Within a mean-field microkinetic model on rev-vdW-DF2 (worse than guessing on published processes), thermal atomic layer deposition of Mo on Mo(110) from Mo(CO)6 and H2, with Mo(CO)6 dosed first (doses: 10 Pa for 2 s then 100 Pa for 10 s, with 5 s purges) (remark: this model missed its lab check; the model has no sink for the precursor's carbon, so any that stays limits growth; saturation is unsure, as dense layers rebuild the surface; unlimited, CVD-like growth from an endless supply of gas, with solid C favoured) is found to have a net Mo deposition per ALD cycle at 200 °C of 85 atoms/nm² and a net Mo deposition per ALD cycle at 400 °C of 20000 atoms/nm².